First-principles data

[PBEsol] Zn3Cd2O5 (Cm), -1.2% uniaxial strain along [100]: volume = 13.2 Å3/atom
[PET-OMat-S (machine-learned potential)] Si3Ge2Sn (I-4m2), +2.4% uniaxial strain along [001]: volume = 23.9 Å3/atom
[HSE06] GaIn3N2As2 (Cmm2): volume = 19.9 Å3/atom
[MACE-MPA-0 (machine-learned potential)] Au3Tl2InO6 (C2/m): volume = 16.5 Å3/atom
[PBEsol] Hf4Si3Ge (Pm): volume = 16.9 Å3/atom
[r²SCAN] Al2BP3 (P3m1), at 1.5 GPa: volume = 17.3 Å3/atom
[HISS] TiHg2Se2S2 (Fmm2): volume = 27.2 Å3/atom
[r²SCAN] SnCsSb (P3m1): volume = 41.7 Å3/atom